Calculated properties

Mo$_4$Nb$_3$Ta$_2$ [P$\bar{3}$m1, No. 164] / r²SCAN (remark: metallic, and in good metals electrons carry most of the heat) / Wiedemann–Franz electronic thermal conductivity at 300 K: 81 W m-1 K-1 / bulk-to-shear modulus ratio: 3.08 / speed of longitudinal sound waves: 5.34 km/s / shear-wave speed c$_s$: 2.54 km/s / average elastic wave velocity v$_m$: 2.86 km/s / Debye temp.: 333 K / glass limit of κ$_{lat}$: 0.89 W m-1 K-1
RhCeRbS$_3$ [P2$_1$/m, No. 11] / HSE06 / calculated band-gap energy: 0.00 eV
AcAgNa$_2$Cl$_6$ [R3, No. 146] / r2SCAN+rVV10 shifted to the HSE06 gap / refractive index at 589 nm (E ⊥ c): 1.74 / real part of the refractive index for E ∥ c at 589 nm: 1.73
Ag$_2$BaP$_4$ [Fddd, No. 70] / r²SCAN / EFG tensor eigenvalue V$_{zz}$ for Ba: 12.0 ×10²¹ V/m² / asymmetry parameter η of the Ba EFG tensor: 0.22 / Ba quadrupolar coupling magnitude: 68.7 MHz / maximum barium nuclear quadrupole resonance (NQR) frequency: 34.6 MHz / EFG tensor eigenvalue V$_{zz}$ for Ag: 2.75 ×10²¹ V/m² / asymmetry parameter η of the Ag EFG tensor: 0.75
double perovskite MnSr$_2$TeO$_6$ [P2$_1$/c, No. 14] / r2SCAN+U / single-crystal elastic constant C44: 73.3 GPa / single-crystal elastic constant C55: 73.0 GPa / single-crystal elastic constant C66: 51.0 GPa / single-crystal elastic constant C15: -3.5 GPa / single-crystal elastic constant C25: 1.9 GPa / single-crystal elastic constant C35: -0.8 GPa
V$_2$ZnO$_4$ [P1, No. 1] / r2SCAN+U / band gap pressure coefficient: -11.0 meV/GPa / calculated volumetric deformation potential of the energy gap: 2.07 eV / calculated slope of the minimum direct gap vs. ln(V/V$_0$): 1.85 eV / normalized volume derivative of the magnetic moment, (V/M)(dM/dV): 0.25 / bulk modulus under hydrostatic loading: 189 GPa
Ra2LuPuO6 [Fm-3m] / r²SCAN / absolute local spin moment on Pu including SOC: 2.55 μ_B
ThCs$_2$I$_6$ [Fm$\bar{3}$m, No. 225] / r2SCAN+rVV10 / electron effective mass m*: 3.60 m_e
Rb$_3$Cs$_3$Te$_2$Se$_4$ [P$\bar{6}$2m, No. 189] / r2SCAN+rVV10 / number of electrons in occupied 5p states per Te atom: 4.8 / occupied Te 5p band center relative to the valence band maximum: -1.37 eV / number of electrons in occupied 4p states per Se atom: 4.8 / occupied Se 4p band center relative to the valence band maximum: -1.68 eV
NiTlCsBr$_6$ [P312, No. 149] / r2SCAN+U+rVV10 / conduction-band density-of-states effective mass: 0.76 m_e / effective density of states for electrons at T = 300 K: 1.7e+19 cm^-3 / energy separation to the next conduction band of the same spin: 0.88 eV / energy separation to the opposite-spin conduction band minimum: 0.04 eV / valence-band hole effective mass: 3.7 m_e / hole density-of-states effective mass: 7.3 m_e
Rb3VS4 [Pnma] / r2SCAN+rVV10 / NN V–S separation: 2.14 Å / NN Rb–S separation: 3.26 Å
Ga$_2$Cu$_5$Sc [P4/mmm, No. 123] / r²SCAN / number of electrons in occupied 3d states per Sc atom: 2.0 / Sc 3d-band center vs. E$_F$ (occupied states): -2.44 eV / number of electrons in occupied 3d states per Cu atom: 9.7 / Cu 3d-band center vs. E$_F$ (occupied states): -3.39 eV / number of electrons in occupied 4s states per Ga atom: 1.3 / Ga 4s-band center vs. E$_F$ (occupied states): -7.11 eV
HfInRbF$_6$ [P$\bar{3}$1c, No. 163] / r²SCAN / calculated lowest direct bandgap including spin-orbit interaction: 2.62 eV
Zn4BeS5 [I-4m2] / r²SCAN / r2SCAN E$_g$ w/o SOC: 3.10 eV
C$_8$H$_8$Br$_2$F$_2$ [P2$_1$/c, No. 14] / r2SCAN+rVV10 / single-crystal elastic constant C44: 9.7 GPa / single-crystal elastic constant C55: 8.7 GPa / single-crystal elastic constant C66: 9.1 GPa / single-crystal elastic constant C15: 0.4 GPa / single-crystal elastic constant C25: -0.4 GPa / single-crystal elastic constant C35: 0.7 GPa
CdPtSr [Pnma, No. 62] / r²SCAN / hyperbolic window width: 0.00 eV / mean imaginary dielectric constant ε₂ due to interband transitions at wavelengths of 800 to 2500 nm: 28
AlGaSe$_3$ [Cmc2$_1$, No. 36] / r2SCAN+rVV10 / bulk-to-shear modulus ratio: 1.85 / speed of longitudinal sound waves: 3.73 km/s / shear-wave speed c$_s$: 2.09 km/s / average elastic wave velocity v$_m$: 2.33 km/s / Debye temp.: 244 K / glass limit of κ$_{lat}$: 0.55 W m-1 K-1
La$_2$IBr$_5$ [Pm, No. 6] / r2SCAN+rVV10 / energy above the ground-state hull: 8 meV atom⁻¹ / atomisation energy per atom: 4.37 eV per atom / volumetric mass density: 5.18 g/cm3 / formation energy per atom including spin-orbit coupling: -2.199 eV per atom
Y2Ir3AlSi4 [P-4m2] / r²SCAN / number of electrons in occupied 4d states per Y atom: 2.1 / Y 4d-band center vs. E$_F$ (occupied states): -2.84 eV / number of electrons in occupied 5d states per Ir atom: 8.2 / Ir 5d-band center vs. E$_F$ (occupied states): -3.40 eV / number of electrons in occupied 3p states per Al atom: 2.2 / Al 3p-band center vs. E$_F$ (occupied states): -4.68 eV
C$_{28}$H$_{34}$N$_4$O$_2$ [P$\bar{1}$, No. 2] / HSE06 / calculated band-gap energy: 2.56 eV
SnScY$_2$C [P4/mmm, No. 123] / r²SCAN / intensity reflection coefficient at 450 nm: 43 % / intensity reflection coefficient at 550 nm: 44 % / intensity reflection coefficient at 633 nm: 46 % / intensity reflection coefficient at 650 nm: 46 %
NbTi$_2$Te [P4/mmm, No. 123] / r²SCAN / bare plasma frequency ω$_{pl}$: 3.69 eV / RMS Fermi velocity: 3.82 ×10⁵ m/s / ρ$_0$ × λ: 15.6 ×10⁻¹⁶ Ω m² / plasma frequency along the direction where it is lowest: 2.94 eV / largest principal value of ω$_p$: 4.84 eV / ρ$_{0λ}$ along the best axis: 9.54 ×10⁻¹⁶ Ω m²
Ba3LaHf2O9 [P-3m1] / r²SCAN / Curie temperature (Tc): 73 K / magnetic transition temperature (MFA): 95 K / paramagnetic Curie–Weiss temperature: 95 K / magnon energy bandwidth: 627 meV
PtCoTi$_2$ [P4/mmm, No. 123] / r²SCAN / absolute local spin moment on Ti including SOC: 0.39 μ_B / absolute local spin moment on Co including SOC: 1.38 μ_B / total spin magnetization with SOC: 0.17 μB per formula unit